MS1 run on orthorhombic TaMoIr2 (Pmmm, #47) finished: density of states within about 0.2 eV of the Fermi level = 0.739 states/eV per atom, mean Fermi velocity = 5.376 10⁵ m/s
rVV10 run on SnPt2Se6 (P-3m1), +1.5% biaxial strain in the (0001) plane finished: density of states within about 0.2 eV of the Fermi level = 0.211 states/eV per atom, energy relative to the unstrained cell = 4.300 meV/atom, mean in-plane stress, positive in tension = 1.907 GPa
HSE run on trigonal ZrMoSe3Te (P3m1, #156) finished: density of states within about 0.2 eV of the Fermi level = 0.262 states/eV per atom
rVV10 run on Ti2TaS5Se (P3m1) finished: density of states within about 0.2 eV of the Fermi level = 0.366 states/eV per atom
rVV10 run on HfSnTe4 (C2/m) (remark: doubtful) finished: density of states within about 0.2 eV of the Fermi level = 0.561 states/eV per atom
GGA-PBEsol run on rhombohedral In2Al2PSb3 (R3m, #160), ε_biax = -3% in the (0001) plane finished: density of states within about 0.2 eV of the Fermi level = 0.095 states/eV per atom, energy relative to the unstrained cell = 17.96 meV/atom, mean in-plane stress, positive in tension = -3.344 GPa
HSE run on rhombohedral Sc3S2 (R-3m, #166), [0001] axis strained uniaxially by +1.2% finished: density of states within about 0.2 eV of the Fermi level = 0.571 states/eV per atom
HSEsol run on tetragonal MnCu8 (I4/mmm, #139), lattice parameters set to MnPt8 values finished: density of states within about 0.2 eV of the Fermi level = 0.293 states/eV per atom, spin polarisation near the Fermi level = -5.40 %, largest spin moment on one atom = 4.592 μB
r²SCAN run on tetragonal BaAuPb3 (I4mm, #107), lattice parameters set to BaAuIn3 values finished: density of states within about 0.2 eV of the Fermi level = 0.393 states/eV per atom
r²SCAN run on Ti3InC (Cmmm) finished: density of states within about 0.2 eV of the Fermi level = 0.546 states/eV per atom
GGA-PBEsol run on V3Fe (Pm-3n), -0.75% biaxial strain in the (001) plane finished: density of states within about 0.2 eV of the Fermi level = 0.780 states/eV per atom, energy relative to the unstrained cell = 2.117 meV/atom, mean in-plane stress, positive in tension = -3.825 GPa
LDA run on TiZn5Sb (P4/mmm) finished: density of states within about 0.2 eV of the Fermi level = 0.538 states/eV per atom